Simulation summary

glassy As39S31Sb17In13 by r2SCAN with HSE06's shift (remark: a learned potential made the glass; this method failed a lab check: Tauc gap, between like materials) => calculated Tauc gap 0.681 eV
glassy HfO2-GeO2-SiO2 (molar ratio 58:30:12) by r2SCAN with HSE06's shift (remark: a learned potential made the glass) => calculated Tauc gap 5.41 eV, refractive index at 633 nm 1.894
glassy Ta2O5-Al2O3-HfO2 (molar ratio 77.6:9.3:13.1) by r2SCAN with HSE06's shift (remark: a learned potential made the glass) => calculated Tauc gap 4.65 eV, refractive index at 633 nm 2.079
amorphous Ge39Bi38La23 oxide by r2SCAN with HSE06's shift (remark: a learned potential made the glass) => calculated Tauc gap 3.80 eV, refractive index at 633 nm 2.090
amorphous Ta83Zr17 oxide by r2SCAN with HSE06's shift (remark: a learned potential made the glass) => calculated Tauc gap 4.70 eV, refractive index at 633 nm 2.116
glassy SiO2–Al2O3–ZnO–Na2O (65.5 mol% SiO2, 9.9 mol% Al2O3, 17.5 mol% ZnO, 7 mol% Na2O) by r2SCAN with HSE06's shift (remark: a learned potential made the glass) => calculated Tauc gap 5.25 eV, refractive index at 633 nm 1.526
amorphous Si0.7Mg0.3O0.78N0.613 by r2SCAN with HSE06's shift (remark: a learned potential made the glass) => calculated Tauc gap 5.37 eV, refractive index at 633 nm 1.782
glassy HfO2–Nb2O5 (71 mol% HfO2, 29 mol% Nb2O5) by r2SCAN with HSE06's shift (remark: a learned potential made the glass) => calculated Tauc gap 4.26 eV, refractive index at 633 nm 2.160
amorphous Ge29Sb18S53 by r2SCAN with HSE06's shift (remark: a learned potential made the glass; this method failed a lab check: Tauc gap, between like materials) => calculated Tauc gap 1.19 eV
glassy Ge50Se35Te15 by r2SCAN with HSE06's shift (remark: a learned potential made the glass; this method failed a lab check: Tauc gap, between like materials) => calculated Tauc gap 0.583 eV
glassy LaO1.04N0.31 by r2SCAN with HSE06's shift (remark: a learned potential made the glass) => calculated Tauc gap 2.95 eV, refractive index at 633 nm 2.280
glassy La2O3–TiO2–ZrO2–SrO (34.2 mol% La2O3, 30.9 mol% TiO2, 28.2 mol% ZrO2, 6.7 mol% SrO) by r2SCAN with HSE06's shift (remark: a learned potential made the glass) => calculated Tauc gap 4.68 eV, refractive index at 633 nm 2.118
glassy Te46Ge38S16 by r2SCAN with HSE06's shift (remark: a learned potential made the glass; this method failed a lab check: Tauc gap, between like materials) => calculated Tauc gap 0.592 eV
amorphous La44Al25Hf23Sc8 oxide by r2SCAN with HSE06's shift (remark: a learned potential made the glass) => calculated Tauc gap 5.62 eV, refractive index at 633 nm 1.973
amorphous Sn71Al29 oxide by r2SCAN with HSE06's shift (remark: a learned potential made the glass) => calculated Tauc gap 2.70 eV, refractive index at 633 nm 1.973
glassy SiO2–ZnO–SrO (54 mol% SiO2, 34 mol% ZnO, 12 mol% SrO) by r2SCAN with HSE06's shift (remark: a learned potential made the glass) => calculated Tauc gap 4.49 eV, refractive index at 633 nm 1.628
amorphous Al64Si25B11 oxynitride with 39% N by r2SCAN with HSE06's shift (remark: a learned potential made the glass) => calculated Tauc gap 5.00 eV, refractive index at 633 nm 1.784
glassy HfO2–Sc2O3 (78 mol% HfO2, 22 mol% Sc2O3) by r2SCAN with HSE06's shift (remark: a learned potential made the glass) => calculated Tauc gap 5.42 eV, refractive index at 633 nm 2.090
glassy HfO2–SiO2–Al2O3 (58 mol% HfO2, 38.3 mol% SiO2, 3.6 mol% Al2O3) by r2SCAN with HSE06's shift (remark: a learned potential made the glass) => calculated Tauc gap 5.88 eV, refractive index at 633 nm 1.825
amorphous Si69Y12Ca10Na9 oxide by r2SCAN with HSE06's shift (remark: a learned potential made the glass) => calculated Tauc gap 6.60 eV, refractive index at 633 nm 1.576
glassy Al2O3–ZrO2–HfO2 (38.9 mol% Al2O3, 34.7 mol% ZrO2, 26.4 mol% HfO2) by r2SCAN with HSE06's shift (remark: a learned potential made the glass) => calculated Tauc gap 5.62 eV, refractive index at 633 nm 1.898
glassy Zr0.64Y0.2Hf0.16O1.2N0.47 by r2SCAN with HSE06's shift (remark: a learned potential made the glass) => calculated Tauc gap 3.48 eV, refractive index at 633 nm 2.355
glassy SiO2-P2O5 (molar ratio 87:13) by r2SCAN with HSE06's shift (remark: a learned potential made the glass) => calculated Tauc gap 7.88 eV, refractive index at 633 nm 1.489
glassy Al2O3-TiO2 (molar ratio 70.9:29.1) by r2SCAN with HSE06's shift (remark: a learned potential made the glass) => calculated Tauc gap 4.39 eV, refractive index at 633 nm 1.815
glassy Se47As30Te17Ge6 by r2SCAN with HSE06's shift (remark: a learned potential made the glass; this method failed a lab check: Tauc gap, between like materials) => calculated Tauc gap 1.26 eV
glassy Al2O3–ZrO2 (47.1 mol% Al2O3, 52.9 mol% ZrO2) by r2SCAN with HSE06's shift (remark: a learned potential made the glass) => calculated Tauc gap 5.48 eV, refractive index at 633 nm 1.893
amorphous Ge28As23Se35Te14 by r2SCAN with HSE06's shift (remark: a learned potential made the glass; this method failed a lab check: Tauc gap, between like materials) => calculated Tauc gap 0.995 eV
glassy Si0.49Hf0.31Al0.2O1.27N0.42 by r2SCAN with HSE06's shift (remark: a learned potential made the glass) => calculated Tauc gap 4.59 eV, refractive index at 633 nm 1.879
amorphous La74Al15Zr6Hf5 oxide by r2SCAN with HSE06's shift (remark: a learned potential made the glass) => calculated Tauc gap 5.17 eV, refractive index at 633 nm 2.042
glassy B2O3–MgO–SiO2–P2O5 (28.3 mol% B2O3, 33.1 mol% MgO, 29 mol% SiO2, 9.7 mol% P2O5) by r2SCAN with HSE06's shift (remark: a learned potential made the glass) => calculated Tauc gap 7.11 eV, refractive index at 633 nm 1.531
glassy SiO2-ZnO (molar ratio 84:16) by r2SCAN with HSE06's shift (remark: a learned potential made the glass) => calculated Tauc gap 5.59 eV, refractive index at 633 nm 1.510
glassy TiO2–Al2O3–La2O3 (77.3 mol% TiO2, 14.7 mol% Al2O3, 8 mol% La2O3) by r2SCAN with HSE06's shift (remark: a learned potential made the glass) => calculated Tauc gap 4.22 eV, refractive index at 633 nm 2.208